Calculated properties

With r2SCAN ΔSCF on r2SCAN+rVV10 geometries, we obtain for a C atom (bonded to 3 H and C) of intact adsorbed EtSH on clean C54 TiSi₂(001) surface (coverage 0.64 per nm²) (remark: not checked against measurements; the thin slab distorts; the surface is metastable, as it has a lower form; the hole is probably overscreened in this small cell; a charge-transfer final state, so the main line may lie higher) a core-level C 1s binding-energy shift (relative to C bonded to 3 H and C in gaseous EtSH, after adding the adsorbate-free surface's work function) of -0.81 eV and a final-state (screening) part of the C 1s shift (relative to C bonded to 3 H and C in gaseous EtSH, after adding the adsorbate-free surface's work function) of -1.48 eV. With r2SCAN + a Boltzmann size-effect model, we obtain for D022 titanium trialuminide ((100) top surface, current in that plane and perpendicular to [010], single crystal with fully diffuse surfaces, D022 structure) (remark: not checked against measurements; its bulk resistivity comes from a calculation that missed its lab check) an electrical resistivity as a 5 nm thin film at 295 K of 23.6 μΩ cm, an electrical resistivity as a 10 nm thin film at 295 K of 17.3 μΩ cm and an electrical resistivity as a 20 nm thin film at 295 K of 13.7 μΩ cm.